Simulation summary

Compound; Space group; Theory; Volume [Å³ per atom]
Hg₂InNbF₆; R3̄m, rhombohedral; r2SCAN+rVV10; 19
Ti₅Tc₂Zn; P4/mmm, tetragonal; r2SCAN meta-GGA; 16
Cs₂P₂S₆; Immm, orthorhombic; r2SCAN+rVV10; 29
Ac₂SnTe₄Se₃; Amm2, orthorhombic; r2SCAN+rVV10; 31